Calculated properties

[optB86b-vdW] BiPbO2F [P21/m]: calculated widest band gap in the vicinity of the Fermi level = 2.221 eV, calculated occupied-unoccupied gap = 2.221 eV
[r2SCAN0] Zn2Cd3MgO6 [Cm], nickel replacing zinc (Ni_Zn) (site 1 of 2), 1 in 4 (remark: doubtful): calculated widest band gap in the vicinity of the Fermi level = 2.248 eV, calculated occupied-unoccupied gap = 2.248 eV